Computed values

W at the Σ5 (001) twist grain boundary in bcc Mo, one impurity atom per 0.99 nm² by RPBE (remark: the same calculation in r2SCAN missed its lab check) => segregation energy at the most stable site, relative to a substitutional site in bulk Mo (negative = favorable segregation) 0.03 eV
Ta at the coincidence interface of Mo(001) with TiN(001), substituting for Mo 2.9 Å from the interface plane, one solute atom per 0.79 nm², matched at 8:9 surface cells, rotated by 45°, TiN strained by -0.7% and -0.7% by r2SCAN (remark: not checked against measurements; an idealized interface, with no sites tried inside the TiN) => solute binding energy relative to a substitutional site in bulk Mo, negative if bound 0.20 eV